Simulation summary

HSE03 predicts that a neutral Zn-on-Ge antisite in Ag2ZnGeTe4 in I-42m (32-atom cell) has a mean density of states in a window of roughly ±0.4 eV centred on EF of 0.261 states/eV per atom.